{"compound": "TaRu8", "space_group": "I4/mmm", "method": "GGA-PBEsol", "crystal density [g/cm³]": 13.18, "average nearest-neighbor distance [angstrom]": 2.632, "a [angstrom]": 8.107, "unit-cell edge length c [angstrom]": 3.793, "average nearest-neighbor distance at the 12-coordinate Ru site [angstrom]": 2.691}
{"compound": "tetragonal hydrogen bromide (HBr)", "space_group": "I4mm, No. 107", "method": "r²SCAN+D3(BJ)", "crystal density [g/cm³]": 2.851, "average nearest-neighbor distance [angstrom]": 1.426, "unit-cell edge length c [angstrom]": 5.535, "shortest interatomic distance involving H [angstrom]": 1.426, "lab value": "HBr (cubic, Fm-3m): density 2.78 g/cm³ (100 K)"}
{"compound": "orthorhombic Bi₄La₅Sb", "space_group": "Immm, No. 71", "method": "r²SCAN", "crystal density [g/cm³]": 7.504, "average nearest-neighbor distance [angstrom]": 3.310, "a [angstrom]": 4.695, "unit-cell parameter b [angstrom]": 6.637, "unit-cell edge length c [angstrom]": 23.46, "average nearest-neighbor distance at the 6-coordinate Bi site [angstrom]": 3.324}
{"compound": "monoclinic lead tetrafluoride (PbF₄)", "space_group": "C2/c, No. 15", "method": "HSE06+D3", "crystal density [g/cm³]": 7.636, "average nearest-neighbor distance [angstrom]": 2.091, "a [angstrom]": 6.827, "unit-cell parameter b [angstrom]": 5.055, "conventional-cell β [°]": 93.85, "average nearest-neighbor distance at the 4-coordinate Pb site [angstrom]": 2.092, "lab value": "PbF4 (tetragonal, I4/mmm): density 6.7 g/cm³ (298 K)"}
{"compound": "orthorhombic Bi₂FePdSr", "space_group": "F222, No. 22", "method": "GGA-PBEsol", "crystal density [g/cm³]": 8.917, "average nearest-neighbor distance [angstrom]": 2.860, "a [angstrom]": 6.478, "unit-cell parameter b [angstrom]": 6.488, "unit-cell edge length c [angstrom]": 11.84, "average nearest-neighbor distance at the 4-coordinate Bi site [angstrom]": 2.674}
{"compound": "monoclinic Ga₂MgSrBaSb₄", "space_group": "Cm, No. 8", "method": "r²SCAN", "crystal density [g/cm³]": 5.518, "average nearest-neighbor distance [angstrom]": 2.925, "a [angstrom]": 16.64, "unit-cell parameter b [angstrom]": 4.846, "unit-cell edge length c [angstrom]": 7.021, "conventional-cell β [°]": 111.4}
{"compound": "triclinic C₂₈H₂₆Pb₂", "space_group": "P1̄, No. 2", "method": "HSE06+D3", "crystal density [g/cm³]": 2.134, "average nearest-neighbor distance [angstrom]": 1.189, "a [angstrom]": 5.803, "unit-cell parameter b [angstrom]": 6.798, "unit-cell edge length c [angstrom]": 16.94, "average nearest-neighbor distance at the 4-coordinate Pb site [angstrom]": 2.208}
{"compound": "rhombohedral CrZn₃O₆", "space_group": "R3, No. 146", "method": "r²SCAN", "crystal density [g/cm³]": 5.391, "average nearest-neighbor distance [angstrom]": 1.834, "a [angstrom]": 5.161, "unit-cell edge length c [angstrom]": 13.79, "avg. 1NN shell distance (Zn site) [angstrom]": 2.069}
{"compound": "In2Te5", "space_group": "C2/m", "method": "GGA-PBEsol", "crystal density [g/cm³]": 6.698, "average nearest-neighbor distance [angstrom]": 3.013, "a [angstrom]": 11.33, "unit-cell parameter b [angstrom]": 8.347, "unit-cell edge length c [angstrom]": 4.776, "conventional-cell β [°]": 107.7}
{"compound": "trigonal PoSbBr", "space_group": "P3m1, No. 156", "method": "r²SCAN+D3(BJ)", "crystal density [g/cm³]": 6.733, "average nearest-neighbor distance [angstrom]": 3.053, "a [angstrom]": 4.251, "unit-cell edge length c [angstrom]": 6.472, "average nearest-neighbor distance at the 6-coordinate Sb site [angstrom]": 3.066}
{"compound": "MoCo2", "space_group": "I41/amd", "method": "GGA-PBEsol", "crystal density [g/cm³]": 10.20, "average nearest-neighbor distance [angstrom]": 2.497, "a [angstrom]": 3.581, "unit-cell edge length c [angstrom]": 21.71, "average nearest-neighbor distance at the 12-coordinate Mo site [angstrom]": 2.555}
{"compound": "monoclinic PbCuS₃", "space_group": "P2₁/m, No. 11", "method": "r²SCAN+rVV10", "remark": "doubtful: the cell's symmetry or starting geometry may have kept it from a lower structure", "crystal density [g/cm³]": 4.959, "average nearest-neighbor distance [angstrom]": 2.374, "a [angstrom]": 7.007, "unit-cell parameter b [angstrom]": 3.794, "unit-cell edge length c [angstrom]": 9.359, "conventional-cell β [°]": 99.03}